Computed values

When PdSb2 (Pnnm) is calculated with r2SCAN, the permittivity at 633 nm (ε1) is 5.4 and the permittivity at 633 nm (ε2) is 33. We ran r2SCAN on C4 Y8 Zn1 (C2/m) and found that its energy of formation is -0.32 eV per atom.